Computed values

r2SCAN+rVV10 predicts that CuSc2Te2F4 in #25 has a formation energy per atom of -2.77 eV per atom.

r2SCAN+rVV10 predicts that MgSiO2(TeO3) in #15 has a mean atomic volume of 12.6 Å³/atom.